| Compound | Case | Functional | Remark | Result |
|---|---|---|---|---|
| pristine Ta(110) | MoCl5 adsorbed on a full inhibitor layer of aniline (bound by aniline → C6H6N* + ½ H2; 2.4 per nm²), less one molecule per cell,, 1.23 nm² cell, gas at 10 Pa | transition-state theory on r2SCAN+rVV10 | not checked against measurements; with estimated vibrations | log10 θ<sub>mol</sub>,eq (fractional, non-reactive) at 400 °C 0.0 |
| pristine Ru(0001) | tricarbonyl(trimethylenemethane)ruthenium adsorbed on a full inhibitor layer of (tert-butyl)(dimethylamino)dimethylsilane (bound by SiMe2(tBu)(NMe2) → SiC8H20N* + ½ H2; 1.9 per nm²), 1.57 nm² cell, gas at 10 Pa | transition-state theory on r2SCAN+rVV10 | not checked against measurements; it binds more strongly between the inhibitors; with estimated vibrations | log10 θ<sub>mol</sub>,eq (fractional, non-reactive) at 250 °C -8.4 |
| pristine Cu(111) | tetraisopropoxohafnium adsorbed on a full inhibitor layer of acetic acid (bound by AcOH → C2H3O2* + ½ H2; 6.7 per nm²), 1.48 nm² cell, gas at 10 Pa | transition-state theory on optB88-vdW//r2SCAN+rVV10 | not checked against measurements; with estimated vibrations | log10 θ<sub>mol</sub>,eq (fractional, non-reactive) at 250 °C -6.6 |
| OH-terminated amorphous SiO<sub>2</sub> (4.1 OH nm⁻²) | MoCl5 adsorbed on a full inhibitor layer of phenol (bound by phenol + OH* → C6H5O* + H2O; 4.1 per nm²), less one molecule per cell,, 1.45 nm² cell, gas at 10 Pa | transition-state theory on optB88-vdW//r2SCAN+rVV10 | not checked against measurements; one patch of a glass that a learned potential made; the slab has a lower form; with estimated vibrations | log10 θ<sub>mol</sub>,eq (fractional, non-reactive) at 400 °C -7.0 |